La₆SnBi₂Te₃ [C2/m] was studied in r²SCAN+rVV10, where its E_form equals -1.55 eV/atom.

Mn4FeCo10Si5 [R-3m] was studied in r2SCAN, where its E_form equals -0.48 eV/atom.

Within r2SCAN, NbIr₃ [P6₃/mmc] is found to have an E_form of -0.68 eV/atom.

Within r2SCAN, SrY₅S₆ [C2/m] is found to have an E_form of -2.27 eV/atom.

Pd₃Ag₇ [C2/m] was studied in r2SCAN, where its E_form equals -0.07 eV/atom.

When NaTl (Fd-3m) is measured, the formation enthalpy is -0.195 eV/atom (298 K). Within r2SCAN, sodium thallide (NaTl) [Cmcm] is found to have an E_form of -0.12 eV/atom.

LaYNi₂ [Amm2] was studied in r2SCAN, where its E_form equals -0.30 eV/atom.

Within r2SCAN, Na2CaPbF6 [R3] is found to have an E_form of -3.17 eV/atom.

MoCr₅Ir₆ [Immm] was studied in r2SCAN, where its E_form equals -0.24 eV/atom.

Within r2SCAN, Np2Ir3Zn [R-3m] is found to have an E_form of -0.70 eV/atom.

Within r²SCAN+rVV10, C8H12CuN18O6 [P-1] is found to have an E_form of -0.04 eV/atom.

Within r2SCAN, La₂PdSn₈ [P4/mmm] is found to have an E_form of -0.45 eV/atom.